Calculated properties

Within r²SCAN on r²SCAN+rVV10 geometries, a surface Zn atom (bonded to 4 O; 2.6 Å below the adsorbate-free surface's top heavy atom) beside intact adsorbed pyridine on a-InGaZnO₄ (6.9 OH/nm²) (at a coverage of 0.86/nm²) (remark: one small patch, and a learned potential made the glass; the surface is metastable, as it has a lower form; a bond of the surface opens) is found to have a Bader atomic charge q(Zn) in the electronic ground state of 1.31 e and a Q_Bader of Zn (final state, incl. core-hole charge) of 1.91 e.

Within LC-ωPBE-D3(BJ)/SMD//B3LYP-D4, the aqueous cleavage of the Si-Si bond of Si(OSiH3)2(SiH3)-SiH3 (a cluster model of silicon under its native oxide) by HF (1 M etchant, 3 more waters treated explicitly, associative channel) (remark: this method missed its lab check) is found to have a Gibbs free energy of the reactant complex relative to the separated reactants at 25 °C of 33.3 kJ/mol, a ΔG(separated reactants → TS1) for Si-F formation with 2 H transfers at 25 °C of 51.5 kJ/mol, a free energy ΔG of the reaction intermediate referenced to infinitely separated reactants (adduct, 25 °C) of 49.1 kJ/mol, a ΔG‡ of TS2 for Si–Si scission with 2 H transfers at 25 °C, measured from the separated reactants of 91.1 kJ/mol and a ΔG(separated reactants → product complex) at 25 °C of -91.7 kJ/mol.

Within HSE06 on r²SCAN geometries, the intrinsic stacking fault on (111) in InSb (space group F-43m) (under 2% tensile biaxial strain in the plane) (remark: not checked against measurements; the cell has little or no gap) is found to have a planar fault energy of 38.1 mJ/m².

gas-phase OH⁺ formation via e⁻ + Zr(OH)₃ → Zr(OH)₂ + OH⁺ + 2e⁻ was studied in B2GP-PLYP-D3(BJ)//ωB97X-D3(BJ) (remark: not checked against measurements; a ground state's spin is unsure), where its thermodynamic threshold energy at 0 K equals 18.68 eV.

initially bare TiN(100), after replacing 1.4 N per nm² by 3 F each (0.71 nm² cell) was studied in r²SCAN+rVV10, where its q_Ti from Bader analysis before modification, averaged over surface Ti that will bond to 1 added F equals 1.82 e, its average Bader charge on surface Ti atoms with 1 added F, after surface modification equals 1.81 e, its mean Ti–N back-bond length before modification, for back bonds that stay intact, surface Ti bonded to 1 of the added F equals 2.095 Å and its mean d(Ti–N) of intact back bonds, post-modification, surface Ti with 1 added F equals 2.055 Å.

a 5-atom W cluster on Si(111), with one CH3 on each top Si atom (lowest form found, unreacted with the surface) was studied in r²SCAN+rVV10 (remark: this method missed its lab check), where its E_f/atom, referenced to the bulk metal equals 4.24 eV and its per-atom atomization energy of the supported cluster, to free atoms and the bare surface equals 4.11 eV.

Tricarbonyl(trimethylenemethane)ruthenium adsorbed on a full inhibitor layer of tris(dimethylamino)(methyl)silane (bound by SiMe(NMe2)3 + H* → SiC5H15N2* + C2H7N; 1.4 per nm²), less one molecule per cell, on a-SiO₂ (4.1 OH/nm²) (lateral cell area: 1.45 nm²) was studied in r²SCAN+rVV10 (remark: not checked against measurements; one patch of a glass that a learned potential made; the slab has a lower form), where its E_ads of the molecule (negative = bound) equals -0.80 eV.

An O atom (bonded to 1 In and 2 Zn; 2.70 Å from the defect) at interstitial H (charge -1; as H on metal; nearest metals Zn at 1.6 Å, Zn at 1.8 Å, In at 2.6 Å, In at 2.8 Å and Zn at 3.2 Å) in a-In-Zn-O (cation ratio In:Zn = 1:1) was studied in LAK on r²SCAN geometries (remark: such values missed their lab check; a learned potential made the glass; usually not the lowest form at this charge; includes a lasting rearrangement of the glass), where its nuclear quadrupole coupling constant C_Q of ¹⁷O equals 3.41 MHz.

Within rev-vdW-DF2//r²SCAN+rVV10, the reaction 1/2 O2(g) → O(surface) on O-covered Pt(111) at a coverage of 1.2 O atoms/nm², starting from the clean surface (lateral cell area of 0.80 nm²) (remark: r2SCAN+rVV10 missed its lab check; r2SCAN+rVV10's magnetism here may be an artefact) is found to have a mean ΔE_rxn from zero up to this coverage of -1.30 eV.

the gas-phase dissociation FeCp(SiH3)(CO)2 → Fe(SiH3)(CO)2 + Cp was studied in ωB97M-V//ωB97X-D3(BJ) (remark: not checked against measurements; the double hybrid and the other functionals disagree; a ground state's spin is unsure), where its energy required to break the bond at T = 0 K equals 4.18 eV.

Within r²SCAN+rVV10, the removal of one surface atom as ZrBr4(g) on (1̄11) surface of monoclinic ZrO₂, bare at first, after ligand exchange of 3.0 O per nm² at a ratio of 2 Br per O (lateral cell area of 1.33 nm²) (remark: not checked against measurements; an upper bound) is found to have a removal energy at the easiest site found, with any ligands taken from the surface of 5.92 eV.

Interstitial N in Al3Sc (space group Pm-3m) (most stable site, N next to 4 Al and 2 Sc, N taken from NH3 with release of H2) was studied in r²SCAN+rVV10 on rescaled r²SCAN geometries (remark: not checked against measurements), where its energy of solution ΔE_sol (ZPE not included) equals 0.23 eV and its energy of dissolution (r2SCAN ZPVE included) equals -0.20 eV.

Within DFT-LDA, wurtzite AlN doped with 33.3% La on the cation sites ((0001) film, 0% biaxial strain, one Al₃₂La₁₆N₄₈ SQS, single-domain) (remark: the same calculation in r2SCAN+rVV10 missed its lab check) is found to have a d33,f (clamped film, out-of-plane) of 5.74 pm/V.

aqueous-phase Si–N bond cleavage by H2O, aided by ethylenediamine, in the SiN_x model cluster Si(NH₂)₃-NHSiH₃ (1 M etchant, 3 more waters treated explicitly, associative channel) was studied in ωB97M-V/SMD//B3LYP-D4 (remark: this method missed its lab check), where its Gibbs energy ΔG at 25 °C of the third intermediate (an adduct) referenced to infinitely separated reactants equals -3.7 kJ/mol, its Gibbs free energy change at 25 °C from the separated reactants to transition state 4 (H-transfer step) equals 65.8 kJ/mol, its ΔG for forming the fourth intermediate, an adduct, from the isolated reactants at 25 °C equals 53.5 kJ/mol, its Gibbs free energy of the fifth intermediate (adduct) relative to the separated reactants at 25 °C equals 27.5 kJ/mol, its relative free energy of TS6 (Si-N scission, 25 °C, isolated reactants = 0) equals 36.0 kJ/mol and its ΔG(separated reactants → product complex) at 25 °C equals -12.7 kJ/mol.

Within PBEsol on HSE06 geometries, a nearest-neighbor Nᵢ–Hᵢ pair in alpha-GaN (charge +1, spin 1/2, about C1 symmetry, nucleus: H with 1 N at 1.03 Å, part of the defect, 1.92 Å from the atom with the most spin) is found to have an isotropic hyperfine constant a of the ¹H nucleus of -12.2 MHz, an electron–nuclear dipolar coupling A_dip of ¹H (A∥ = A_iso + 2A_dip) of 8.31 MHz and a spin-up minus spin-down electron count in the atom's Voronoi cell of 0.014 electrons.

The reaction MoO2Cl2 → MoO2Cl* + Cl* at a full inhibitor layer of N,N-dimethylaniline (bound by PhNMe2 → C8H10N* + ½ H2; 2.0 per nm²), less one molecule per cell, on bare Mo(110) (1.54 nm² cell) was studied in rev-vdW-DF2//r²SCAN+rVV10 (remark: not checked against measurements; a lower path may exist; its electronic state is in doubt; the top may be a constrained point on the way into the layer), where its TS energy relative to separated reactants equals -0.75 eV.